Computed values

- Mg3Cd2Zn3S8 (Pm), antimony replacing magnesium (site 3 of 3), 1/6 substitution: r2SCAN0 theoretical E_gap (HOMO-LUMO) 1.381 eV, net spin magnetization integrated over the cell 1 μB, largest atomic spin magnetic moment 0.291 μB
- Pd2AgB (R3m), neutral silver vacancy, supercell of 28 atoms: BEEF-vdW average DOS within approximately ±0.4 eV of the Fermi level 0.247 states/eV per atom
- Ba2SnBi2 (Immm), (001) surface, 15.3 Å film: r2SCAN+SOC work function 1.34 eV
- LaYSeS (R3m), Sc substituting for Y, 1 in 7: GAM average DOS within approximately ±0.4 eV of the Fermi level 0.732 states/eV per atom
- RaHfO3 (Pm-3m), neutral Ra-on-Hf antisite, 35-atom cell, from the pure elements: hybrid DFT (HSE06) (remark: doubtful: it includes the strain energy of another functional's geometry) formation enthalpy 12.77 eV
- Zr6CO2 (P-31m): hybrid DFT (HSE06) C33 299.1 GPa, C44 48.78 GPa, Voigt-Reuss-Hill Poisson ratio ν_VRH 0.324, isotropic aggregate VP 6.214 km/s, polycrystalline transverse sound velocity 3.168 km/s, elastic Debye temperature θD 418.8 K
- ZrSn2S2Se4 (Cm), sheet, 2 layers: HLE17 (remark: doubtful) E_vac − E_VBM 7.65 eV
- MnCr2SnO6 (R3), iron replacing chromium (site 2 of 2), 1/8 substitution: r2SCAN0 (remark: doubtful) theoretical maximum bandgap in the neighbourhood of the Fermi energy 3.819 eV
- Y4Hf3O12 (P-1): r2SCAN-L (remark: doubtful) harmonic mean of the directional hole effective masses 2.094 mₑ
- Ta2AlC(11-20) (R3m), thickness t = 4.6 Å: DFT-PBEsol work function 3.87 eV
- Cd3Zn3S2Se4 (P3m1), neutral sulfur vacancy (next to 4 Cd), 48-atom cell, μi = μi(pure element): DFT-PBEsol formation enthalpy 2.62 eV
- Cd6HgTe7 (P1), neutral interstitial hydrogen atom, 28-atom cell, μi = μi(pure element): r2SCAN+D4 formation enthalpy 1.69 eV